Computed values

At the HSE06 hybrid DFT level, As on N's site next to interstitial H in wurtzite GaN [P63mc] (charge 0, spin 1/2, about Cs symmetry, nucleus: Ga with 1 H at 1.82 Å and 3 N at 1.96 to 1.97 Å, with the most spin) (remark: this charge is never the stable one) shows a ⁶⁹Ga quadrupole coupling constant of 14.2 MHz, a nuclear quadrupole coupling asymmetry η of 0.79, a spin density integrated over the atom's Voronoi cell of 0.244 electrons, a spin-up minus spin-down s occupation in the atom's PAW sphere of 0.120 electrons, a PAW-sphere p spin population of the atom of 0.155 electrons and an atomic d spin population ρd (PAW sphere) of 0.009 electrons.

At the r2SCAN on HSE06 geometries level, the Zr–La complex (Zr_Hf–La_Hf) in baddeleyite-type hafnia (charge +2, spin 3/2, about C1 symmetry, nucleus: O with 1 O at 2.10 Å and 4 Hf at 2.20 to 2.45 Å, 8.04 Å from the atom with the most spin) (remark: in a test radical the isotropic part was over 25% off the all-electron value) shows an isotropic ¹⁷O hyperfine constant A_iso of -30.9 MHz and an electron–nuclear dipolar coupling constant T for ¹⁷O (A∥ = A_iso + 2T) of -22.8 MHz.